Calculated properties

1. pristine tungsten (110) substrate, surface W atom (bonded to H and 10 W; level with the adsorbate-free surface's top heavy atom; one of 2 alike) beside reacted NH2 (split into NH (on W) and H (on W)), θ = 0.88 nm⁻²: RPBE ΔSCF on r2SCAN+rVV10 geometries (remark: its lab check passed, but had no case like this; other products may be lower) binding energy Eb of the tungsten 4f7/2 level with respect to the Fermi energy after calibration to one experimental line 31.22 eV, W 4f7/2 core-level shift with respect to the substrate line -0.17 eV